Computed values

1. thermal ALD of Mo on Mo(321) from MoO2I2, then CH3OH, doses: 10 Pa for 2 s then 100 Pa for 10 s, with 5 s purges: a mean-field microkinetic model on optB88-vdW//rev-vdW-DF2 (worse than guessing on published processes) (remark: this model missed its lab check; every site acts as a step edge in the model; saturation is unsure, as dense layers rebuild the surface; no growth of Mo, with solid MoO2 favoured; that may be false, as this functional puts deposition too far uphill) net Mo deposition per ALD cycle at 100 °C 0.00 atoms/nm², net Mo deposition per ALD cycle at 400 °C 0.00 atoms/nm²